DFT results

[r2SCAN ΔSCF on r2SCAN+rVV10 geometries] pristine am-InGaZnO4 surface, Cl atom (bonded to Si; one of 2 alike) of intact adsorbed SiHCl3, coverage 0.86 per nm² (remark: not checked against measurements; one small patch, and a learned potential made the glass; partly dissociated, with a bond stretched by over 18%; at best metastable, as a reacted form is lower): Cl 2p3/2 binding energy minus that of Cl bonded to Si in gaseous SiHCl3 = -0.82 eV, initial-state term of ΔEB(Cl 2p3/2) relative to Cl attached to Si in SiHCl3 gas = 0.40 eV, Cl 2p3/2 BE shift due to final-state effects, referenced to Cl bound to Si in SiHCl3 vapor = -1.22 eV
[PBEsol ΔSCF on r2SCAN+rVV10 geometries] α-cristobalite SiO2(101) with 4.9 Si-H per nm², O atom (in OH; bonded to H, and to Si of the surface) of reacted atomic O (turned into OH (with H from the slab, on Si)), coverage 0.61 per nm² (remark: not checked against measurements; other products may be lower): oxygen 1s core-electron binding energy shift (ΔCEBE) from O bonded to 2 H in gaseous H2O = -1.38 eV